With TM, we obtain for the neutral point defect Te_i in hexagonal Y2TeS in No. 194 (32-atom simulation cell) a DOS within ~0.4 eV of E_F of 0.332 states/eV per atom. With optB88-vdW, we obtain for monoclinic Sc6Te3S2 in No. 5 a DOS within ~0.4 eV of E_F of 0.683 states/eV per atom.